Computed values

When Si-terminated TiSi(210) (lattice constants b < c < a) with adsorbed Ti(CH3) is calculated with rev-vdW-DF2 (remark: this method missed its lab check), the ΔEf (vs. Ti(s), CH4(g), H2(g)) is 0.80 eV.

We ran HISS on fluorine incorporated in place of oxygen in an amorphous Ga-Zn-O network (Ga-to-Zn ratio of 1 to 1) (O site originally coordinated by two Ga (1.84, 1.89 Å) and one Zn (1.91 Å), Fermi level at the CBM, referenced to ½F2 and ½O2) (remark: a learned potential made the glass; not checked against measurements; one site in one model; includes a lasting rearrangement of the glass) and found that its E_f (q = +1) is 0.31 eV and its E_f (q = -1) is -0.18 eV.

We ran optB88-vdW//rev-vdW-DF2 on Ni(CH3N(CH2)CH2CH2N(CH3)CH3)Cl2 adsorbed on Ni/Si-terminated NiSi(111) (remark: the same calculation in rev-vdW-DF2 missed its lab check; some starts fell apart, so it may be short-lived) and found that its ΔEf (vs. Ni(s), CH4(g), NH3(g), HCl(g), H2(g)) is 1.54 eV.

We ran DD-PBE0 on an interstitial H2 molecule in amorphous In-Ga-Zn oxide (In:Ga:Zn = 2:1:3) (average over void-adjacent sites, EF = EC, referenced to gas-phase H2) (remark: a learned potential made the glass; not checked against measurements) and found that its formation energy of the 0 charge state without dissociation of H2 is 0.32 eV.

When W((CH3)3CN)2(N(CH3)2) adsorbed on W(110) is calculated with optB88-vdW//rev-vdW-DF2 (remark: the same calculation in rev-vdW-DF2 missed its lab check), the energy of formation from W(s), CH4(g), NH3(g) and H2(g) is 3.75 eV.

We ran HSE06 on an interstitial N2 molecule in amorphous In-Ga-Zn oxide (In:Ga:Zn = 2:3:1) (at a site beside a void where it rests at charge 0 as an N2 molecule, with N bonded to no metal, and N bonded to no metal, Fermi level at the conduction band minimum, against N2 gas) (remark: a learned potential made the glass; not checked against measurements; without dispersion; one site in one model) and found that its E_f (q = 0) is 1.33 eV.

We ran HSE06 on H_i in low-density a-InGaZnO4 (ρ = 5.53 g/cm³) (mean over 4 sites with 2 In around the hydroxyl's O, Fermi level at the conduction band minimum, against ½H2) (remark: a learned potential made the glass; not checked against measurements) and found that its E_f (q = +1) is -0.58 eV.

We ran rev-vdW-DF2 on Rh(C2H4)(CO)2 adsorbed on the Al/Rh-terminated RhAl(110) surface (remark: this method missed its lab check) and found that its energy of formation from Rh(s), CH4(g), H2O(g) and H2(g) is 3.63 eV.

We ran HSE06 (relaxed in HSE06) on F_i in a-In-Zn-O (In:Zn = 2:1) (site of a twofold-coordinated fluoride anion at charge -1, F–In distances of 2.19 and 2.22 Å, Fermi energy at the conduction band edge, with respect to ½F2) (remark: a learned potential made the glass; not checked against measurements; one site in one model; the glass itself moved as HSE06 relaxed it) and found that its E_f (q = -1) is -2.65 eV.

We ran rev-vdW-DF2 on CH2CH adsorbed on the Hf/N-terminated HfN(100) surface (remark: this method missed its lab check; the program warned about an electronic state) and found that its ΔE_form (ref. CH4(g) and H2(g)) is 2.00 eV.

When CH3NCH/RuSi(110) (CsCl-type, Ru/Si-terminated) is calculated with rev-vdW-DF2 (remark: this method missed its lab check), the ΔEf (vs. CH4(g), NH3(g), H2(g)) is 2.14 eV.

We ran rev-vdW-DF2 on the MoN/Mo(110) adsorption system (remark: this method missed its lab check) and found that its ΔEf (vs. Mo(s), NH3(g), H2(g)) is 0.13 eV.

When the ring species cyclo[CH(Si)CHCHCHCH] adsorbed on Si-terminated IrSi(011), axes ordered b < a < c is calculated with r2SCAN+rVV10//rev-vdW-DF2 (remark: the same calculation in rev-vdW-DF2 missed its lab check), the ΔEf (vs. SiH4(g), CH4(g), H2(g)) is 4.73 eV.

We ran HISS on N on O's site in amorphous In-Ga-Zn oxide (In:Ga:Zn = 4:1:1) (at an O site originally bonded to Ga at 1.85 Å, Ga at 1.87 Å, In at 2.13 Å, Fermi level at the conduction band minimum, against ½N2 and ½O2) (remark: a learned potential made the glass; not checked against measurements, and a related check on crystals missed; a single hole may be bound too weakly; one site in one model) and found that its E_f (q = 0) is 4.58 eV.

We ran HSE06 on N on O's site in amorphous In-Ga-Zn oxide (In:Ga:Zn = 5:1:3) (at an O site originally bonded to Ga at 1.85 Å, Zn at 1.94 Å, Zn at 1.95 Å, Fermi level at the conduction band minimum, against ½N2 and ½O2) (remark: a learned potential made the glass; not checked against measurements, and a related check on crystals missed; a single hole may be bound too weakly; one site in one model) and found that its E_f (q = 0) is 4.37 eV.

We ran optB88-vdW//rev-vdW-DF2 on SiICH2CHCH2 adsorbed on the Co/Si-terminated CoSi(100) surface (remark: the same calculation in rev-vdW-DF2 missed its lab check) and found that its formation energy (gas-phase reference states: CH4, SiH4, HI, H2) is -0.25 eV.